Computed values

We ran HSE06-D3(BJ)//r2SCAN+rVV10 on the reaction O-Si(OEt)3* + H2 → O-SiH(OEt)2* + EtOH (co-reactant's ligand exchange; following O-H* + Si(OEt)4 → O-Si(OEt)3* + EtOH; the grafted Si is bonded to one O of the surface) on (101)-oriented alpha-cristobalite SiO2 with a silanol number of 4.9 OH/nm2 (all single silanols) (in-plane supercell area of 1.63 nm²) (remark: not checked against measurements) and found that its E_ads before reaction (negative = bound) is -0.07 eV, its ΔE from infinitely separated reactants to infinitely separated products is 1.20 eV, its net energy change for adsorption plus surface reaction, starting from separated reactants and excluding product desorption is 0.68 eV and its desorption energy of the gas-phase product is 0.52 eV.
We ran rev-vdW-DF2//r2SCAN+rVV10 on the reaction GeH3CH3(g) → GeH2CH3* + H* (dissociative adsorption) at neighbouring atoms of two dimers in one row (bare Si and bare Si) on Si(001)-(2×1):H surface, apart from the reacting sites (A = 2.36 nm² per surface cell) (remark: not checked against measurements) and found that its reactant adsorption energy (negative if bound) is -0.55 eV and its reaction energy relative to the separated reactants is -2.60 eV.
We ran HSE06-D3(BJ)//r2SCAN+rVV10 on the reaction H2O(g) → OH* + H* (dissociative adsorption) at the two atoms of one dimer (bare Ge and bare Ge) on Ge(001)-(2×1):Cl surface, apart from the reacting sites (A = 2.56 nm² per surface cell) (remark: not checked against measurements) and found that its reactant adsorption energy (negative if bound) is -1.10 eV and its reaction energy relative to the separated reactants is -1.27 eV.
When the reaction N-H* + SiH3(NiPr2) → N-SiH3* + HNiPr2 (first ligand exchange) on aminated monoclinic HfO2(001), with 3.8 bridging NH2 and 3.8 bridging OH per nm² (1.06 nm² cell) is calculated with r2SCAN+rVV10 (remark: not checked against measurements), the E_ads before reaction (negative = bound) is -0.75 eV, the ΔE from infinitely separated reactants to infinitely separated products is 0.67 eV, the energy of the separated products relative to the separated reactants for the best site identified is -0.28 eV, the net energy change for adsorption plus surface reaction, starting from separated reactants and excluding product desorption is -0.30 eV and the desorption energy of the gas-phase product is 0.96 eV.
We ran RPBE//r2SCAN+rVV10 on the etch step CF4(g) → CF3 (on 1 C) + F (on 1 C) (CF4 breaking its C-F bond) on adsorbate-free diamond(100)-(2×1) with symmetric dimers (simulation cell of 1.01 nm²) (remark: not checked against measurements; its electronic state is in doubt; r2SCAN+rVV10's magnetism here may be an artefact) and found that its E_ads of the reactant (negative if bound) is 0.14 eV and its reaction energy from separated reactants to product is -0.96 eV.
We ran RPBE//r2SCAN+rVV10 on the reaction N-H* + Al(OiPr)3 → N-Al(OiPr)2* + iPrOH (first ligand exchange) on NH2/NH-terminated β-Si3N4(0001) (6.0 and 6.0 nm⁻², respectively) (in-plane supercell area of 1.50 nm²) (remark: not checked against measurements) and found that its E_ads before reaction (negative = bound) is -0.56 eV, its ΔE from infinitely separated reactants to infinitely separated products is 0.59 eV, its energy of the separated products relative to the separated reactants for the best site identified is 0.36 eV, its net energy change for adsorption plus surface reaction, starting from separated reactants and excluding product desorption is 0.26 eV and its desorption energy of the gas-phase product is 0.33 eV.
When the etch step (*Si)3CH + NF2(g) → (*Si)3C• + NHF2(g) (NF2• taking H) on 4H-SiC(000-1) with a single hydrogen atom chemisorbed on each first-layer C atom (simulation cell of 0.98 nm²) is calculated with HSE06-D3(BJ)//r2SCAN+rVV10 with a CCSD(T) cluster correction (remark: not checked against measurements; its electronic state is in doubt; on the hexagonally stacked one of this polytype's two terraces), the E_ads of the reactant (negative if bound) is -0.12 eV.
We ran r2SCAN+rVV10 on the ligand transfer F* + Al(C2H5)3 → C2H5* + AlF(C2H5)2, which hands C2H5 to a top Al atom (originally bonded to 3 O and 3 F) on surface-fluorinated α-Al2O3(0001), 15.3 F nm⁻² (surface area of 1.37 nm² per cell) (remark: not checked against measurements) and found that its reactant adsorption energy before reaction (negative means binding) is -0.56 eV and its ΔEr between separated reactants and separated products, surface in its lowest-lying structure found is 1.01 eV.